W$_{2}$Mo$_{2}$SeS$_{3}$Te$_{4}$, 2D form / DFT (PBEsol) / hole effective mass (harmonic mean over directions) 7.270 m_0
In$_{4}$AlP$_{2}$As$_{3}$ (I$\bar{4}$m2, no. 119) / r2SCAN+D3(BJ) / hole effective mass (harmonic mean over directions) 0.148 m_0
Sb$_{2}$Se$_{3}$ (antimony selenide) (Pnma, no. 62) / DFT-LDA / hole effective mass (harmonic mean over directions) 0.409 m_0
Ga$_{6}$AsN$_{5}$ (P31m, no. 157) / DFT (PBEsol) / hole effective mass (harmonic mean over directions) 0.341 m_0 / GaN–GaAs mixing energy (P63mc endmembers as reference) 143.2 meV atom⁻¹
Ba2SnTiO6 (Amm2) / DFT (PBE) (remark: doubtful) / hole effective mass (harmonic mean over directions) 1.124 m_0
SnSSe (Cm, no. 8), 2D form, 2-layer slab / PBE+D3(BJ) / hole effective mass (harmonic mean over directions) 0.369 m_0
InTe (indium monotelluride) (P6$_{3}$/mmc, no. 194) / r2SCAN+D3(BJ) / hole effective mass (harmonic mean over directions) 0.196 m_0; vs measured: InTe (tetragonal, I4/mcm): hole mass 0.26 m_e
W5S6Se4 (Cm) / PBE+D3(BJ) / hole effective mass (harmonic mean over directions) 0.719 m_0
ordered In$_{0.5}$Ga$_{0.5}$N (Cm, no. 8) / DFT (PBEsol) / hole effective mass (harmonic mean over directions) 0.175 m_0
GaBP$_{2}$ (P3m1, no. 156) / GLLB-SC / hole effective mass (harmonic mean over directions) 0.332 m_0
B$_{8}$N$_{4}$As$_{3}$P (R3m, no. 160) / GFN1-xTB (tight binding) (remark: doubtful: the gap is so narrow that the bands may be inverted) / hole effective mass (harmonic mean over directions) 0.246 m_0
3R-tungsten disulfide, 2D form, 4-layer slab / DFT-LDA / hole effective mass (harmonic mean over directions) 0.585 m_0